reaction Ir(CH2CHCHCH2)Cp(g) + 30/13 H2O(g) → Ir(s) + 10/13 CpH(g) + CH2CHCHCH2(g) + 15/13 CO2(g) + 5/2 H2(g)
functional: ωB97M(2) with measured sublimation enthalpies
remark: the same calculation in ωB97M-V missed its lab check
change in enthalpy on reaction, ΔH, at 298 K: 1.31 eV

reaction Mo(acac)3(g) + 9/2 N2H4(g) → Mo(s) + 9 HCN(g) + 6 CO(g) + 15 H2(g), acac: acetylacetonate
functional: ωB97M(2) with measured sublimation enthalpies
remark: the same calculation in ωB97M-V missed its lab check
change in enthalpy on reaction, ΔH, at 298 K: 13.91 eV